tetragonal moly disilicide in I4/mmm, free-standing (101) slab, 1.19 nm thick,, 12 atomic layers, both faces Si-terminated and cut 0.99 Å above the next Mo layer
functional: PBEsol on rescaled r2SCAN geometries
remark: not checked against measurements
per-atom excess energy E_exc vs. bulk (0 K): 0.354 eV atom⁻¹
excess energy per unit nominal surface area at 0 K: 2.53 J/m^2

a-Cu₂₀Al₈₀, melt-quenched, atoms at rest
functional: LDA + Kubo-Greenwood on PBEsol geometries
remark: the same calculation in r2SCAN missed its lab check on glasses; a learned potential made the glass
zero-temperature resistivity: 24.6 μΩ·cm

amorphous Ga-Zn oxide (Ga:Zn = 2:1), Ga atom (neighbours O at 1.85, 1.90, 1.94, 1.97 and 2.08 Å; nearest metal Ga at 2.91 Å; 5.39 Å from the defect) at an O vacancy (charge +1; the missing O was bonded to 2 Ga and 2 Zn; nearest metals Ga at 2.2 Å, Ga at 2.3 Å, Zn at 2.4 Å, Zn at 2.6 Å and Ga at 3.5 Å)
functional: LAK on r2SCAN geometries
remark: a learned potential made the glass; this form is never the stable one in HSE06
local s spin magnetization inside the PAW sphere: 0.002 electrons
p component of the local spin magnetization in the PAW sphere: 0.002 electrons
nd↑ − nd↓ in the atom's PAW sphere: 0.000 electrons

unsupported 6-cation-layer ZrO₂ (001) slab cleaved from the monoclinic P21/c phase, with 1 H2O taken up on each face per 27 Å² cell
functional: PBEsol on r2SCAN+rVV10 geometries
remark: not checked against measurements; sensitive to the arrangement of H
absolute value of the vacuum-level discontinuity across the film: 0.00 eV

amorphous indium zinc oxide with an atomic In:Zn ratio of 1:3, O atom (neighbours Zn at 1.95 Å (which has 4 O), Zn at 2.13 Å (4 O), In at 2.18 Å (5 O), In at 2.30 Å (6 O); 2.21 Å from the defect) at an O vacancy (charge +2; the missing O was bonded to 1 In and 4 Zn; nearest metals Zn at 2.0 Å, Zn at 2.0 Å, In at 2.3 Å, Zn at 2.8 Å and Zn at 2.9 Å)
functional: LAK ΔSCF on r2SCAN geometries
remark: not checked against measurements; a learned potential made the glass; without the cell's charged background, about 0.2 eV higher per unit of positive charge
oxygen 1s core-level binding energy minus its mean value in the film without defects: 0.27 eV

one Zr adatom on free-standing monolayer 1H-MoS₂ with three vacant S columns around one ring, where it lands, in a periodic sheet of 75 atoms
functional: HSE06+rVV10 on r2SCAN+rVV10 geometries
energy of the highest occupied state referenced to the atom-side vacuum level: -5.67 eV
E_LUMO vs. vacuum level on the side with the atom: -4.76 eV

OH-terminated amorphous SiO₂ (4.1 OH nm⁻²), reaction C6H15OSi* + H* → C6H16OSi at a full inhibitor layer of (tert-butyl)(dimethylamino)dimethylsilane (bound by SiMe2(tBu)(NMe2) + H* → SiC6H15* + C2H7N; 2.1 per nm²), 1.45 nm² cell
functional: ωB97M-V//r2SCAN+rVV10
remark: r2SCAN+rVV10 missed its lab check on layers' densities and losses; one patch of a glass that a learned potential made; the slab has a lower form
reaction energy with products at infinite separation: 2.55 eV

Pbcn-phase HfO₂, clamped to the polar phase's (001) plane at -2% biaxial strain, in its own lowest orientation
functional: r2SCAN+rVV10
mean net Bader charge of Hf: 2.74 e
mean net Bader charge of O: -1.37 e